Computed values

LaYCu2O6 in R32 by LDA (VWN) (remark: doubtful: it includes the strain energy of another functional's geometry) -> mixing enthalpy with respect to R-3c LaCuO₃ and R-3c YCuO₃ 12.12 meV/atom